DFT results

We ran PBEsol on TiCo4Ag3 in I4/mmm, #139 (remark: doubtful) and found that its bulk modulus K is 165 GPa.
We ran rVV10 on HfPtS3Te in P3m1 and found that its bulk modulus K is 39 GPa.
When ordered Sr0.5Ca1.5Rh3Zn in R3m, #160 is calculated with PBEsol, the bulk modulus K is 114 GPa.
We ran PET-MAD-S 1.6 (machine-learned potential) on ordered CuAlSe0.5Te1.5 in C2, #5 and found that its bulk modulus K is 55 GPa.
We ran PBEsol on Pb3GeS4 in R-3m, #166 and found that its bulk modulus K is 62 GPa.
When In2Ga2P3Bi in Cmm2, #35 is calculated with r2SCAN, the bulk modulus K is 62 GPa.
When Nb3HfCN3 in P4mm, #99 is calculated with PBEsol, the bulk modulus K is 311 GPa.
When KCdSb in P63/mmc is calculated with PBEsol, the bulk modulus K is 24 GPa.
When Nb2VFe3Ir3Ni3 in P-1, #2 is calculated with PBEsol (remark: doubtful), the bulk modulus K is 254 GPa.
When Al5P2As3 in I-4m2 is calculated with GFN1-xTB (tight binding), the bulk modulus K is 69 GPa.
We ran PBEsol on ordered Cs2SiAs0.5P1.5 in Cm, #8 and found that its bulk modulus K is 19 GPa.
When Ca2AuSb in P4/mmm, #123 is calculated with PBEsol, the bulk modulus K is 51 GPa.
When Hg3Zn4S7 in I-4m2 is calculated with PBEsol, the bulk modulus K is 70 GPa.
When La4Ag3Zn in P4/mmm, #123 is calculated with PET-OMAD-S (machine-learned potential), the bulk modulus K is 52 GPa.
We ran PBEsol on GaAlBSb3 in Imm2, #44 and found that its bulk modulus K is 64 GPa.
In experiments on FeSe2 (marcasite type (ferroselite), Pnnm), the bulk modulus is 114.1 GPa (single crystal, 298 K, third-order Birch-Murnaghan fit, pressure derivative fixed at 4.6, X-ray diffraction under pressure). When ferroselite (FeSe2) (at a pressure of 4 GPa) is calculated with PBEsol, the bulk modulus K is 158 GPa.